Computed values

r2SCAN run on tetragonal BaGeIrZn2 (space group P4/mmm, No. 123), 193Ir Mössbauer spectrum finished: Ir isomer shift relative to Ir metal = 0.24 mm/s
r2SCAN+rVV10 run on monoclinic Bi6CoIr (space group C2/m, No. 12), 193Ir Mössbauer spectrum finished: Ir isomer shift relative to Ir metal = -0.58 mm/s
r2SCAN run on tetragonal Hf2IrZn (space group P4/mmm, No. 123), 193Ir Mössbauer spectrum finished: Ir isomer shift relative to Ir metal = 1.57 mm/s
r2SCAN run on orthorhombic IrMn2 (space group Pnma, No. 62), 193Ir Mössbauer spectrum finished: Ir isomer shift relative to Ir metal = 0.83 mm/s
r2SCAN run on monoclinic Ir2Mg2Si3 (space group C2/m, No. 12), 193Ir Mössbauer spectrum finished: Ir isomer shift relative to Ir metal = 0.69 mm/s
r2SCAN run on orthorhombic IrNbPtTa (space group Pmmm, No. 47), 193Ir Mössbauer spectrum finished: Ir isomer shift relative to Ir metal = 0.83 mm/s
r2SCAN run on orthorhombic Ga3Ir2Y (space group Cmcm, No. 63), 193Ir Mössbauer spectrum finished: Ir isomer shift relative to Ir metal = -0.22 mm/s
r2SCAN run on CaIrInSn (space group C2/m), 193Ir Mössbauer spectrum finished: Ir isomer shift relative to Ir metal = 0.05 mm/s
r2SCAN run on orthorhombic Ir2La2Mg3PtY (space group Amm2, No. 38), 193Ir Mössbauer spectrum finished: Ir isomer shift relative to Ir metal = 2.29 mm/s
r2SCAN run on RhIrAs6 (space group C2/m), 193Ir Mössbauer spectrum finished: Ir isomer shift relative to Ir metal = -0.05 mm/s
r2SCAN run on orthorhombic CoIrRhTi (space group Pmmm, No. 47), 193Ir Mössbauer spectrum finished: Ir isomer shift relative to Ir metal = 1.18 mm/s
r2SCAN run on monoclinic IrSn3Sr3 (space group C2/m, No. 12), 193Ir Mössbauer spectrum finished: Ir isomer shift relative to Ir metal = -0.03 mm/s
r2SCAN run on SrIrPdGaSn (space group P4/nmm), 193Ir Mössbauer spectrum finished: Ir isomer shift relative to Ir metal = 0.50 mm/s
r2SCAN run on tetragonal CIrY2Zn (space group P4/mmm, No. 123), 193Ir Mössbauer spectrum finished: Ir isomer shift relative to Ir metal = 1.22 mm/s
r2SCAN run on orthorhombic Ca2Ir2Rh (space group Immm, No. 71), 193Ir Mössbauer spectrum finished: Ir isomer shift relative to Ir metal = 2.37 mm/s
r2SCAN+rVV10 run on rhombohedral IrLa2S (space group R-3m, No. 166), 193Ir Mössbauer spectrum finished: Ir isomer shift relative to Ir metal = 3.86 mm/s